DFT results

Calculations on La6Ir3Pd in Amm2 with r2SCAN meta-GGA yield a crystal density of 9.55 g/cm^3, an energy above the lowest-energy combination of other phases of 85 meV atom⁻¹, an energy of cohesion of 5.57 eV/atom and an electronic DOS g(E_F) of 0.84 per eV per atom. In the lab, MgMnSi2O6 (kanoite, P21/c) shows a density of 3.66 g/cm³. Calculations on MgMnSi2O6 in C2/c with r2SCAN+U yield a crystal density of 3.36 g/cm^3 and an energy above the lowest-energy combination of other phases of 33 meV atom⁻¹. With r2SCAN meta-GGA, we obtain for Rh5Sr8 in #221 a crystal density of 5.29 g/cm^3, an energy above the lowest-energy combination of other phases of 113 meV atom⁻¹, an energy of cohesion of 3.30 eV/atom and an electronic DOS g(E_F) of 0.84 per eV per atom. As measured, CaSnO3 (perovskite type, Pnma) has a density of 5.572 g/cm³ (X-ray cell volume). Calculations on cubic perovskite CaSnO3 in Pm-3m (no spin) with r2SCAN meta-GGA yield a crystal density of 5.30 g/cm^3 and an energy of cohesion of 5.07 eV/atom. Calculations on Cr2CoSe4 in #12 with r2SCAN meta-GGA yield a crystal density of 5.98 g/cm^3, an energy above the lowest-energy combination of other phases of 35 meV atom⁻¹ and an energy of cohesion of 3.79 eV/atom. Calculations on AlZr6N4 in P63/mmc with r2SCAN meta-GGA yield a crystal density of 6.45 g/cm^3, an energy above the lowest-energy combination of other phases of 49 meV atom⁻¹, an energy of cohesion of 6.69 eV/atom and an electronic DOS g(E_F) of 0.31 per eV per atom. Calculations on MgMnTiP3O12 in #9 with r2SCAN+U yield a crystal density of 3.17 g/cm^3 and an energy above the lowest-energy combination of other phases of 24 meV atom⁻¹. With r2SCAN+rVV10, we obtain for NiSbSe in #198 a crystal density of 7.69 g/cm^3, an energy above the lowest-energy combination of other phases of -28 meV atom⁻¹, an energy of cohesion of 3.80 eV/atom and an electronic DOS g(E_F) of 0.45 per eV per atom. Calculations on Bi2Tl3Cs in #65 with r2SCAN+rVV10 yield a crystal density of 8.67 g/cm^3, an energy of cohesion of 2.20 eV/atom and an electronic DOS g(E_F) of 0.515 per eV per atom. Calculations on Si3Te2Se in #164 with r2SCAN+rVV10 yield a crystal density of 5.14 g/cm^3, an energy above the lowest-energy combination of other phases of 399 meV atom⁻¹, an energy of cohesion of 3.47 eV/atom and an electronic DOS g(E_F) of 0.12 per eV per atom. With r2SCAN meta-GGA, we obtain for AgAsTeO6 in P312 a crystal density of 5.82 g/cm^3, an energy above the lowest-energy combination of other phases of -26 meV atom⁻¹ and an energy of cohesion of 3.77 eV/atom. Calculations on LiSr2Fe2N3 in C2/c with r2SCAN meta-GGA yield a crystal density of 4.56 g/cm^3, an energy above the lowest-energy combination of other phases of -63 meV atom⁻¹ and an energy of cohesion of 4.31 eV/atom. With r2SCAN meta-GGA, we obtain for AlZn2AgSe4 in #82 a crystal density of 5.11 g/cm^3, an energy above the lowest-energy combination of other phases of 21 meV atom⁻¹ and an energy of cohesion of 3.21 eV/atom. With r2SCAN+rVV10, we obtain for VInCl3 in #185 a crystal density of 3.75 g/cm^3, an energy above the lowest-energy combination of other phases of 6 meV atom⁻¹ and an energy of cohesion of 3.76 eV/atom. When Hf3Si2 (P4/mbm) is measured, the density is 10.92 g/cm³ (U3Si2 type). Calculations on Hf3Si2 in #127 with r2SCAN meta-GGA yield a crystal density of 10.96 g/cm^3, an energy above the lowest-energy combination of other phases of -21 meV atom⁻¹, an energy of cohesion of 6.53 eV/atom and an electronic DOS g(E_F) of 0.64 per eV per atom. Calculations on FeCuAg2O4 in #12 with r2SCAN+U yield a crystal density of 6.66 g/cm^3, an energy above the lowest-energy combination of other phases of 37 meV atom⁻¹ and an electronic DOS g(E_F) of 0.28 per eV per atom. Calculations on TiNiIr2 in P4/mmm with r2SCAN meta-GGA yield a crystal density of 15.23 g/cm^3, an energy above the lowest-energy combination of other phases of 4 meV atom⁻¹, an energy of cohesion of 6.58 eV/atom and an electronic DOS g(E_F) of 0.54 per eV per atom. Calculations on PtScLa in #129 with r2SCAN+rVV10 yield a crystal density of 8.53 g/cm^3, an energy above the lowest-energy combination of other phases of -4 meV atom⁻¹, an energy of cohesion of 5.81 eV/atom and an electronic DOS g(E_F) of 1.04 per eV per atom. With r2SCAN meta-GGA, we obtain for Ti4CN3 in Pm-3m a crystal density of 5.30 g/cm^3, an energy above the lowest-energy combination of other phases of 5 meV atom⁻¹, an energy of cohesion of 6.82 eV/atom and an electronic DOS g(E_F) of 0.36 per eV per atom. Calculations on CrFeLi2O4 in #12 with r2SCAN+U yield a crystal density of 4.32 g/cm^3 and an energy above the lowest-energy combination of other phases of 13 meV atom⁻¹. Calculations on NiLa in #63 with r2SCAN meta-GGA yield a crystal density of 7.21 g/cm^3, an energy above the lowest-energy combination of other phases of -15 meV atom⁻¹, an energy of cohesion of 4.56 eV/atom and an electronic DOS g(E_F) of 0.79 per eV per atom. Experiment gives SiC (P63mc) a density of 3.211 g/cm³ (4H). Experiment gives SiC (phase not stated) a cohesive energy of 283 kcal/mol (heat of vaporization). With r2SCAN meta-GGA, we obtain for 4H-SiC a crystal density of 3.23 g/cm^3, an energy above the lowest-energy combination of other phases of -294 meV atom⁻¹ and an energy of cohesion of 6.44 eV/atom. Calculations on In3AgP2Te2 in #115 with r2SCAN+rVV10 yield a crystal density of 5.47 g/cm^3, an energy above the lowest-energy combination of other phases of 25 meV atom⁻¹ and an energy of cohesion of 3.22 eV/atom. With r2SCAN+D4, we obtain for HgC4N2H4Br2 in #12 a crystal density of 3.92 g/cm^3 and an energy above the lowest-energy combination of other phases of 248 meV atom⁻¹. Calculations on CdCs2S2 in #72 with r2SCAN+rVV10 yield a crystal density of 4.29 g/cm^3, an energy above the lowest-energy combination of other phases of -37 meV atom⁻¹ and an energy of cohesion of 3.03 eV/atom. With r2SCAN meta-GGA, we obtain for LaBN2 in #2 a crystal density of 5.78 g/cm^3, an energy above the lowest-energy combination of other phases of -12 meV atom⁻¹ and an energy of cohesion of 6.49 eV/atom. With r2SCAN meta-GGA, we obtain for AlPtTi2 in #139 a crystal density of 8.34 g/cm^3, an energy above the lowest-energy combination of other phases of 104 meV atom⁻¹, an energy of cohesion of 5.36 eV/atom and an electronic DOS g(E_F) of 0.45 per eV per atom. Calculations on Ga3Cu3Te4Se2 in #5 with r2SCAN meta-GGA yield a crystal density of 5.82 g/cm^3, an energy above the lowest-energy combination of other phases of 17 meV atom⁻¹ and an energy of cohesion of 3.26 eV/atom. With r2SCAN meta-GGA, we obtain for IrFe7 in #187 a crystal density of 9.63 g/cm^3, an energy above the lowest-energy combination of other phases of 184 meV atom⁻¹, an energy of cohesion of 4.88 eV/atom and an electronic DOS g(E_F) of 0.76 per eV per atom. As measured, LiSrAl3N4 (P-1) has a density of 3.67 g/cm³ (Eu2+-activated phosphor). With r2SCAN meta-GGA, we obtain for LiSrAl3N4 in P-1 a crystal density of 3.72 g/cm^3, an energy above the lowest-energy combination of other phases of -16 meV atom⁻¹ and an energy of cohesion of 5.07 eV/atom. Calculations on Ni15Fe2Ca2 in #166 with r2SCAN meta-GGA yield a crystal density of 7.50 g/cm^3, an energy above the lowest-energy combination of other phases of 38 meV atom⁻¹, an energy of cohesion of 4.45 eV/atom and an electronic DOS g(E_F) of 0.86 per eV per atom. With r2SCAN meta-GGA, we obtain for SnZrO4 in #65 a crystal density of 6.06 g/cm^3, an energy above the lowest-energy combination of other phases of 41 meV atom⁻¹ and an energy of cohesion of 6.15 eV/atom.